| Crystal | System | Theory | Average Ta-Cl bond distance [Å] | Average Ta-N bond distance [Å] | Shortest non-bonded Cl...H distance between molecules [Å] | Shortest non-bonded Cl...C distance between molecules [Å] | Shortest non-bonded F...C distance between molecules [Å] |
|---|---|---|---|---|---|---|---|
| solid Ta(C5H15N2Si)2(C6F5N)Cl (C5H15N2Si has SMILES CN(C)[N-][Si](C)(C)C, C6F5N has SMILES [N-2]c1c(F)c(F)c(F)c(F)c1F) | molecular crystal, SG P21/c, 4 f.u./primitive cell | rev-vdW-DF2 | 2.404 | 2.077 | 2.78 | 3.37 | 3.03 |